First-principles data

Formula  observed  Functional  Remark  Result
Pnma SrCaGe(100) grown on F-43m HoAuSn(100)  -  r²SCAN+rVV10  -  W_sep 1.29 J/m²; shortest interfacial contact distance 2.52 angstrom; interfacial dipole -1.84 eV
Pm-3m Fe4N(100) grown on Pnma SrRuO3(010)  -  r²SCAN+rVV10  -  W_sep 4.56 J/m²; shortest interfacial contact distance 1.80 angstrom; ΔΦ (film relative to the substrate) -0.62 eV
NiAl(110)–1L WS2 interface  -  r²SCAN+rVV10 with HSE06 band edges  this method failed a lab check: a barrier's change between two contacts, against spectra  barrier height ΦBn 0.707 eV; barrier height ΦBp 1.36 eV
Co(0001)/GeO2(101) (rutile structure)  -  r²SCAN+rVV10  -  equilibrium interfacial distance d0 1.48 angstrom
Cmcm HfGe2(010) grown on Fm-3m ZrO2(110)  -  r²SCAN+rVV10  this method failed a lab check: work of separation  W_sep 1.62 J/m²
crystalline Zr3TiN4 gate on a-Al2O3, with 4.5 O/nm² at the interface  -  DFT (r2SCAN)  a learned potential made the glass; this method failed its lab check  gate electrode EWF 4.757 eV
R-3m PtCoO2(0001) on P21/c SrNb2O6(011)  -  r²SCAN+rVV10  -  shortest interfacial contact distance 1.97 angstrom; interfacial dipole 2.41 eV
Sr on Ge(111)  -  DFT (r2SCAN)  -  interface energy -2.24 J/m²
Ga0.4375In0.5625As/InSb0.1875P0.8125 heterostructure, (001) orientation, at the in-plane lattice constant of InP  -  HSE06 with spin–orbit coupling  -  conduction-band offset (second layer minus the first layer) 0.255 eV; valence-band offset (first layer minus the second layer) -0.043 eV; computed band gap of the first layer 0.601 eV; computed band gap of the second layer 0.813 eV
Ag(001)/AlN(10−10) (wurtzite type)  -  r²SCAN+rVV10 with HSE06 band edges  -  barrier height ΦBn 3.09 eV
FeZr gate on a-HfO2  -  DFT (r2SCAN)  a learned potential made the glass  metal work function after separation from the dielectric 3.348 eV; W_sep (unrelaxed) 3.445 J/m²
P63/mmc Zr(0001) grown on R-3m RbPrSe2(0001)  -  r²SCAN+rVV10  -  shortest interfacial contact distance 3.94 angstrom; interfacial dipole 2.13 eV
Cm AlGa3N4(010) [wurtzite (11-20)] on F-43m AlAs(110)  -  r²SCAN+rVV10 with HSE06 band edges  -  valence-band offset (film minus the substrate) -1.16 eV; conduction-band offset (film minus the substrate) 0.59 eV
P-6m2 NbN(10-10) on Pm-3m UO3(100)  -  r²SCAN+rVV10  this method failed a lab check: work of separation  W_sep 0.59 J/m²
Pt(111)/Sn-ended Ti2SnC(0001) (211 MAX type)  -  r²SCAN+rVV10  -  equilibrium interfacial distance d0 2.28 angstrom
Fm-3m Pt(100) contact to Cmc21 SrBi2Ta2O9(100)  Pt on SrBi2Ta2O9: Schottky barrier for electrons 0.8 eV (PECVD film on Pt/SiO2/Si, Schottky emission leakage current)  r²SCAN+rVV10 with HSE06 band edges  this method failed a lab check: a barrier's change between two metals on one substrate  barrier height ΦBn 1.55 eV; barrier height ΦBp 2.19 eV
Mo(110)/LiF(001) (rock salt type)  -  r²SCAN+rVV10  this method failed a lab check: a work of adhesion's change between two substrates  W_sep 0.36 J/m²; work of adhesion (capped at twice the metal surface energy) 0.36 J/m²; contact angle (CA) 153 deg
P213 OsSi(110)/P3221 SiO2(01-11)  -  r²SCAN+rVV10 with HSE06 band edges  -  valence-band offset (film minus the substrate) 4.40 eV; conduction-band offset (film minus the substrate) -2.67 eV
RuAl(110)/C-ended MoC(0001) (tungsten carbide type)  -  r²SCAN+rVV10  -  W_sep 5.90 J/m²; work of adhesion (capped at twice the metal surface energy) 5.40 J/m²; contact angle (CA) 0 deg; equilibrium interfacial distance d0 1.51 angstrom
amorphous Pr0.8Be0.2O0.85N0.37 on GaN  -  dielectric-dependent PBE0  a learned potential made the glass; 4f levels left out  computed gate dielectric bandgap 3.216 eV
I41/amd YSi2(001) on Cm InGa3N4(010) [wurtzite (11-20)]  -  r²SCAN+rVV10 with HSE06 band edges  this method failed a lab check: a barrier's change between two metals on one substrate  barrier height ΦBn 0.16 eV; barrier height ΦBp 2.02 eV
film of YB2 on GaN(10-10)  -  r²SCAN with HSE06 band edges  this method failed its lab check  barrier height ΦBn 0.82 eV; barrier height ΦBp 2.33 eV
Fd-3m ZnCr2O4(110) on P-43m Cu3NbSe4(110)  -  r²SCAN+rVV10 with HSE06 band edges  -  valence-band offset (film minus the substrate) -1.38 eV; conduction-band offset (film minus the substrate) 0.73 eV
I-42d AgGaTe2(110) grown on I-42d AgAlTe2(110)  -  r²SCAN+rVV10  -  W_sep 0.84 J/m²; shortest interfacial contact distance 2.62 angstrom; interfacial dipole -0.03 eV